Computed values

an extra O atom in amorphous W36Si14N50, in one cell, at the most stable site, with nearby atoms Si 1.66, W 2.16, W 2.60, W 2.61 Å away by r2SCAN (remark: a learned potential made the glass) => O vibrational frequency (frozen host, lowest of three modes) 283 cm⁻¹, O vibrational frequency (host atoms fixed, middle of three modes) 454 cm⁻¹, highest of the three normal-mode frequencies of oxygen in a rigid host 645 cm⁻¹